Calculated properties

the interface between Ga0.8Al0.2O1.5 and GaAs was studied in dielectric-dependent PBE0 (remark: a learned potential made the glass; this method failed its lab check), where its computed dielectric film band gap (Eg) equals 5.012 eV.